With r2SCAN+rVV10, we obtain for Tl$_{2}$PdCl$_{6}$ in Fm$\bar{3}$m, cubic a calculated energy gap of 1.01 eV. Calculations on YPt$_{5}$Al$_{2}$ in I4/mmm, tetragonal with r2SCAN meta-GGA yield a signed spin polarisation of the current (majority +, minority −) of 0.0 %, a minimum directional plasma frequency of 4.13 eV, a largest principal value of the plasma frequency tensor of 4.27 eV, a ρλ product of 23.2 10⁻¹⁶ Ω m², a product of bulk resistivity and mean free path along the most favourable axis of 21.9 10⁻¹⁶ Ω m² and a ρλ figure of merit along the least favorable axis of 23.9 10⁻¹⁶ Ω m². With r2SCAN+rVV10, from the Fermi surface, we obtain for La$_{2}$Os$_{2}$I in P6$_{3}$/mmc, hexagonal an average plasma frequency of 2.08 eV. With a learned potential, Reuss's bound at 300 K, on a structure that the potential relaxed and DFT didn't, we obtain for NdNi4As3 in P4/mmm, tetragonal a MLIP-predicted bulk modulus (Reuss average) at 300 K of 126.7 GPa.